Calculated properties

Q: What does optPBE-vdW give for Sn2SSe (space group R3m)?
A: The volume per atom is 29.1 Å³/atom.